[r²SCAN on PBEsol geometries] cubic copper (Fm3̄m, cubic), randomly distributed substitutional Ag on Cu sites, 12.0 per 100 lattice sites: rough share of the projected density of states at the Fermi level (on Cu) = 90 %, rough share of the projected density of states at the Fermi level (on Ag) = 10 %